Calculated properties

compound, space group, system, functional, remark, result
gas-phase oxidative addition Rh(EtCp)(CO) + H2O → RhH(EtCp)(OH)(CO), -, -, PBE0-D3(BJ)//ωB97X-D3(BJ), the same calculation in ωB97M-V missed its lab check on activation energies, 298 K activation enthalpy for the singlet channel measured from the separated-reactant asymptote 11.3 kJ mol⁻¹
SiBrCl₂ on Si-terminated ZrSi₂(021) (cell axes c < a < b), -, -, rev-vdW-DF2, this method missed its lab check, "formation energy (gas-phase reference states: HCl, SiH₄, HBr, H₂) -3.54 eV"
amorphous indium gallium zinc oxide with an atomic ratio of In:Ga:Zn = 1:3:6, -, "Zn atom (bonded to 4 O; 2.70 Å from the defect) at interstitial H (charge -1; as a hydroxyl; nearest metals Zn at 2.3 Å, Zn at 2.3 Å, Zn at 2.6 Å, Zn at 2.7 Å and In at 2.8 Å)", HSE06 on r2SCAN geometries, "such values missed their lab check; a learned potential made the glass; metals trap two of the electrons, and in HSE06 such forms are almost never as stable as charge +1", ⁶⁷Zn NQCC (C_Q) -19.5 MHz
initially unpassivated silver (111) surface with fluorine adsorbed to an areal density of 13.9 atoms/nm², -, "periodic surface cell, 0.86 nm² in area", r2SCAN+rVV10, "a rebuilt layer, which a real surface needn't reach", "initial-state mean Bader charge of the surface silver atoms that go on to bond 1 added F 0.01 e; post-modification mean Bader charge of surface Ag bound to 1 added F 0.22 e; avg. Ag-Ag back bond length, surface before modification, intact bonds, surface Ag with 1 added F 2.880 Å; mean d(Ag–Ag) of intact back bonds, post-modification, surface Ag with 1 added F 2.913 Å"
180°-rotated stack of CdI₂-type monolayer ZnBr₂ on monolayer ZrS₂ with AbC AcB registry, -, "atomic planes listed from the bottom, A/B/C for anions, layers strained to share one in-plane unit cell", rev-vdW-DF2 with spin-orbit coupling, not checked against measurements, VBM at Γ relative to the vacuum level above -6.499 eV; wavefunction weight on layer 1 from the bottom at the valence band edge Ev 99 %; wavefunction weight on layer 2 from the bottom at the valence band edge Ev 1 %; energy of the conduction band bottom at M with the top-side vacuum level set to zero -5.331 eV; layer 1 character of the conduction-band minimum (bottom layer = 1) 99 %; layer 2 character of the conduction-band minimum (bottom layer = 1) 1 %
gas-phase insertion Pt(CH3)3Cp + SiF2 → Pt(SiF2CH3)(CH3)2Cp, -, -, PW6B95-D3(BJ)//ωB97X-D3(BJ), the same calculation in ωB97M-V missed its lab check on activation energies; spin-contaminated, 298 K activation enthalpy for the singlet channel measured from the separated-reactant asymptote 82.1 kJ mol⁻¹
aqueous half-reaction [VOCl₂(H₂O)₃] + e⁻ ⇌ [VCl₂(OH)₂(H₂O)₂]⁻, -, -, ωB97M-V/SMD//B3LYP-D4 with no outer waters and a literature proton hydration energy, this method missed its lab check; the method's mean absolute error on like measurements is 0.49 V, standard reduction potential on the SHE scale 0.23 V
monoclinic HfO2, P21/c, "Sc on Hf's site next to Y on Hf's site, charge -1, spin 1/2, about C1 symmetry, nucleus: Hf with 7 O at 2.03 to 2.22 Å, 2.22 Å from the atom with the most spin", HSE06 hybrid DFT, this charge is never the stable one, spin density integrated over the atom's Voronoi cell -0.011 electrons; spin-up minus spin-down p occupation in the atom's PAW sphere -0.001 electrons; d-projected spin magnetization within the atom's PAW sphere -0.011 electrons
Ge dangling bond (backed by two O and one Ge) with added NH2 near the interface of GeO2 on Ge(001) (model 2), -, distance from interface 1 into the amorphous GeO₂: 1.2 Å, r2SCAN meta-GGA, one site in one model; its depth differs with its charge; this method missed its lab check, "N–H interatomic distance, q = 0 1.017 Å; ν̃_harm(N-H), charge state 0 3485 cm⁻¹; anharmonically corrected N-H stretching frequency, q = 0 3335 cm⁻¹; harmonic N–²H stretching frequency, charge state 0 2547 cm⁻¹; anharmonic N-D LVM wavenumber, q = 0 2466 cm⁻¹"
amorphous indium gallium zinc oxide with an atomic ratio of In:Ga:Zn = 4:1:1, -, "In atom (bonded to 5 O; 3.14 Å from the defect) at an O vacancy with one H 2.5 Å away (charge -1; as H on metal; the missing O was bonded to 4 In; the metals nearest to the vacant site are In at 1.9 Å, In at 2.0 Å, In at 2.0 Å, In at 2.4 Å and In at 3.7 Å)", r2SCAN meta-GGA, "not checked against measurements; a learned potential made the glass; the structure isn't a minimum in HSE06; it may ionize in a larger cell; metals trap two of the electrons, and in HSE06 such forms are almost never as stable as charge +1; includes a lasting rearrangement of the glass; without the cell's charged background, about 0.2 eV higher per unit of positive charge; with the core hole its sign may differ", "In 1s binding energy shift without final-state effects, relative to the In average in the defect-free film 0.48 eV; initial-state ΔBE(In 1s) vs. the same atom without the defect -0.05 eV"
"hydroxylated wurtzite ZnO(101̄0) with 3.0 terminal OH, 3.0 bridging OH and 3.0 H₂O per nm²", -, "surface O atom (bonded to H and Zn, and to Hf of the adsorbate; accepting an H bond from O; 0.1 Å above the adsorbate-free surface's top heavy atom) beside the adsorbed product of the step O-H* + Hf(NMe2)4 → O-Hf(NMe2)3* + HNMe2, adsorbate coverage of 0.75 per nm²", PBEsol ΔSCF on r2SCAN+rVV10 geometries, "its lab check passed, but had no case like this; the product may have lower forms", binding energy Eb of the oxygen 1s level with respect to the vacuum level of the surface without adsorbates (calibrated to one measured line) 536.61 eV; O 1s core-level shift with respect to the substrate line 1.56 eV
unpassivated (110) face of rutile-structured TiO₂, -, "ordered monolayer of the amine C10H6F17N (R-NH2 → RNH2*, R = 1H,1H,2H,2H-perfluorodecyl)", BEEF-vdW on rev-vdW-DF2 geometries, this kind of calculation missed its lab check; sensitive to the slab's thickness, "coverage Γ of lowest E per molecule (tested at 2.09, 2.61 and 3.49) 2.61 molecules/nm²"
"Si(110):H with one H on every top-layer Si atom, after uptake of 2.4 HF per nm²", -, "reaction HF(g) → HF(surface, split or whole), periodic surface cell, 1.25 nm² in area", r2SCAN+rVV10, "this method missed its lab check on metals; a rebuilt layer, which a real surface needn't reach", "incremental reaction energy, averaged from 1.6 per nm² up to this coverage -0.94 eV"
cubic GaP, -, "P vacancy defect next to interstitial H, charge -1, spin 1/2, about Cs symmetry, nucleus: P with 4 Ga at 2.35 to 2.42 Å, 5.78 Å from the atom with the most spin, mean of 2 alike", HSE06 hybrid DFT, the isotropic part lacks core polarization, ³¹P isotropic hyperfine interaction a_iso 75.4 MHz; ³¹P anisotropic hyperfine coupling constant b (A∥ = a + 2b) 9.32 MHz
amorphous Ga-Zn mixed oxide with a molar Ga-to-Zn ratio of 1:2, -, "Zn atom (neighbours O at 1.95, 2.00 and 2.32 Å; H at 1.56 Å; nearest metal Zn at 2.77 Å; 1.56 Å from the defect) at an O vacancy holding one H (charge -1; as H on metal; the missing O was bonded to 1 Ga and 2 Zn; nearest metals Zn at 1.5 Å, Ga at 1.6 Å, Zn at 1.9 Å, Ga at 3.2 Å and Zn at 3.2 Å)", r2SCAN ΔSCF, "not checked against measurements; a learned potential made the glass; metals trap two of the electrons, and in HSE06 such forms are almost never as stable as charge +1; without the cell's charged background, about 0.2 eV higher per unit of positive charge", XPS chemical shift ΔEb of the Zn 2p level relative to its mean in the defect-free film -0.08 eV
"loss of one H atom from adsorbed CH₃OH to the Mo(110) surface, leaving CH₃O* and H*, at an oxygen precoverage of 10.7 atoms per nm²", -, slab area 1.12 × 10⁻¹⁴ cm² per cell, RPBE//rev-vdW-DF2, not checked against measurements; the layer rearranges into a lower form than its reference; the layer has a lower arrangement that the search missed, energy of reaction with all species adsorbed separately -1.03 eV
a Ga vacancy near the interface of pseudomorphic Al0.25Ga0.75N on GaN(0001), -, "3.6 Å into the GaN from interface 1, the Ga face, (0001), of GaN against Al0.25Ga0.75N, at a site bonded to 4 N", HSE06 hybrid DFT, one site in one model; shallow levels aren't counted; the defect moves or rebonds away from this site; includes a wider rearrangement of the stack, "q(EF = E_VBM), GaN 4 e; equilibrium charge state with EF at the conduction band edge of GaN -3 e"
"α-cristobalite SiO₂ (101) slab, NH₂ coverage 4.9 nm⁻²", -, "etch step (*O)2Si(OH)2 + H2O(g) + H2O(g) → (*O)Si(OH)3 + *OH + H2O(g) (H2O breaking the Si-O back bond, with a second H2O as the proton's relay; once the site has reacted with 1 H2O), simulation box with 1.63 nm² in-plane area", transition-state theory on HSE06-D3(BJ)//r2SCAN+rVV10, "r2SCAN+rVV10 missed its lab check on barriers; a higher saddle may lie on the way; a lower path may exist; the products lie above the transition state; the surface is metastable, as it has a lower form", decadic logarithm of the barrier-crossing rate constant in s⁻¹ from the adsorbed state at 25 °C -7.1; decadic logarithm of the barrier-crossing rate constant in s⁻¹ from the adsorbed state at 250 °C 0.4; decadic logarithm of the barrier-crossing rate constant in s⁻¹ from the adsorbed state at 600 °C 4.2
wurtzite GaN, P63mc, "Sc on Ga's site next to interstitial N, charge +1, spin 1, about Cs symmetry, nucleus: Ga with 4 N at 1.92 to 1.96 Å, 4.51 Å from the atom with the most spin, mean of 2 alike", r2SCAN on HSE06 geometries, -, CQ(⁶⁹Ga) -6.75 MHz; spin density integrated over the atom's Voronoi cell 0.004 electrons
Zr₂Al₂O₇ (amorphous), -, "reaction Al-O + H2 → Al-H + H-O of one molecule with one Al-O bond, at one 1.81 Å bond chosen for a low-energy saddle point, where the Al under attack has 5 O neighbours and the leaving O has 1 Al and 2 Zr, its other bonds lying at 101° and 125° to this one", r2SCAN+rVV10, this method missed its lab check on reaction energies; a learned potential made the glass; other bonds change too; the search is unsure in glasses with a metal; the attacked bond doesn't fully break, free energy change of the reaction at 25 °C with every gaseous species at 1 bar 1.54 eV; free energy change of the reaction at 400 °C with every gaseous species at 1 bar 2.05 eV; free energy change of the reaction at 900 °C with every gaseous species at 1 bar 2.73 eV
NV₂, "P3̄1m, #162", "Na diffusing by the vacancy mechanism, replacing vanadium, with a vanadium-site vacancy as its partner", r2SCAN meta-GGA, not checked against measurements, binding energy of the solute–vacancy pair (positive values mean binding) 0.88 eV
SiH₃Cl* → SiH₂Cl* + H* on Co/Si-terminated CoSi(100) with 1.9 Cp/nm² preadsorbed, -, slab area 1.56 × 10⁻¹⁴ cm² per cell, harmonic transition-state theory on rev-vdW-DF2, this method missed its lab check on clean surfaces' barriers; it may split as it lands, log10 of the rate constant of the forward reaction in s⁻¹ at 200 °C 9.0; log10 of the rate constant of the forward reaction in s⁻¹ at 300 °C 9.8; log10 of the rate constant of the forward reaction in s⁻¹ at 400 °C 10.4
wet-etch step in which aqueous F⁻ with NH₄⁺ cleaves the Si-Si bond of SiF₃-SiH₃ (cluster model of Si), -, "associative mechanism, 3 additional explicit waters, preformed etchant complex at 1 mol/L", r2SCAN-D4/SMD//B3LYP-D4, "this method missed its lab check; in ωB97M-V/SMD it lies below a neighboring minimum, so is no barrier from that side", Gibbs free energy of the fourth transition state (2 H transfers) relative to the separated reactants at 25 °C 23.2 kJ mol⁻¹
"SiH₃SiH₂ on silicon-terminated CoSi₂(111) with a pre-existing N,N′-diisopropylacetamidinate (iPr-amd) coverage of 1.3 per nm²", -, "1.49 nm² cell, iPr-amd: N,N'-diisopropylacetamidinate", r2SCAN+rVV10//rev-vdW-DF2, the same calculation in rev-vdW-DF2 missed its lab check on clean surfaces; a bond is so stretched that an adsorbate may be little more than its pieces; the clean surface was searched harder than the layer; the clean surface's cell may differ in width, ΔE_ads relative to the clean surface (positive = weaker adsorption) 0.70 eV